DFT results

With HSE06 on r²SCAN geometries, we obtain for an O atom (bonded to 2 In, 1 Ga and 1 Zn; 2.70 Å from the defect) at interstitial H (charge -1; as a hydroxyl; nearest metals Ga at 2.4 Å, Zn at 2.5 Å, Zn at 2.5 Å, In at 2.6 Å and In at 3.1 Å) in low-density amorphous structure of InGaZnO4 at 5.24 grams per cubic centimetre (remark: such values missed their lab check; a learned potential made the glass; metals trap two of the electrons, and in HSE06 such forms are almost never as stable as charge +1; includes a lasting rearrangement of the glass) a nuclear quadrupole coupling constant C_Q of ¹⁷O of -3.23 MHz.